DFT results

Formula  Space group  System  Method  Remark  Result
L12 Ag<sub>3</sub>Au  -  -  PBEsol  -  mass per unit volume 12.97 g/cm^3; mean nearest-neighbour (NN) spacing 2.867 angstrom; cell parameter a 4.055 angstrom; average Au-site bond length (12 nearest neighbors) 2.867 angstrom
HfTiN2  P-6m2  -  PET-OMAD-S (machine-learned potential)  without LO-TO splitting  highest optical phonon frequency at Γ 681 cm^-1
CoPtPdNi  Pmmm  -  vdW-DF-cx  -  total magnetic moment per atom 0.83 μ_B/atom
trigonal N<sub>2</sub>PbSi  P3m1, No. 156  +0.5% biaxial strain in the (0001) plane  PBE+D3(BJ)  -  theoretical lowest direct band-gap energy E<sub>dir</sub> 1.307 eV